DFT results

| crystal | symmetry | case | theory | remark | theoretical smallest direct gap [eV] | measured |
|---|---|---|---|---|---|---|
| Mo3S3Se2Te | Cm | -1.5% biaxial strain in the (001) plane | rev-vdW-DF2 | - | 1.294 | - |
| Ca2Ti3O8 | C2/m | at 15 GPa | HSE06 | - | 4.760 | - |
| Bi3AsO4F4 | P1 | - | HSE06+D3(BJ) | - | 4.614 | - |
| SrCO3 | R3m | -0.75% uniaxial strain along [0001] | LDA | - | 4.664 | - |
| baria | P63/m | - | DD-r2SCANH | - | 3.951 | BaO (NaCl type, Fm-3m): smallest direct gap = 3.98 eV (single crystal, 2 K, direct gap at X point) |
| AcLaTl2Se2S2 | P2/m | - | HSE06 | - | 2.683 | - |
| RbNaAg2Te2 | P-3m1 | - | HSE06 | - | 1.270 | - |
| GaAl2As2Sb | I-4m2 | at 1.5 GPa | HSE06 | - | 1.872 | - |
| 2H-gallium monoarsenide | - | - | HISS | - | 1.776 | GaAs (cubic, F-43m): band gap = 1.4 eV (298 K) |
| TiOs2Ge | Fm-3m | - | HSE06 | doubtful | 0.743 | - |
| Ba2La2O2S3 | C2/m | - | LDA | - | 1.998 | - |
| ordered Ge0.25Si0.75 | P-4m2 | +3% shear strain between [100] and [001] | MN15 | - | 2.311 | - |